Calculated properties

When Ni2PdPtSi4 (space group No. 1) (P1 order with 33% unlike pairs) is calculated with DFT-HSE06, the calculated electronic band gap is 0.00 eV. We ran DFT-HSE06 on AsGa2O6P (space group No. 160) and found that its calculated electronic band gap is 3.40 eV. We ran DFT-HSE06 on HfK2Li2Te4 (space group No. 12) and found that its calculated electronic band gap is 1.10 eV. We ran DFT-HSE06 on BaF2Mg (space group No. 166) and found that its calculated electronic band gap is 0.00 eV. Experimentally, unstrained BiOBr (P4/nmm) has a band gap of 2.8 eV. When matlockite-type bismuth(III) oxybromide (-4.5% biaxial strain in the (001) plane, other dimensions held) is calculated with mTASK, the calculated electronic band gap is 3.97 eV. When C6H16O4P2 (space group No. 2) is calculated with GLLB-SC, the calculated electronic band gap is 6.20 eV. We ran DFT-HSE06 on NbRu5C4 (space group P4/mmm) and found that its calculated electronic band gap is 0.00 eV. When S3SrY2 (space group No. 71) is calculated with HSEsol, the calculated electronic band gap is 0.00 eV.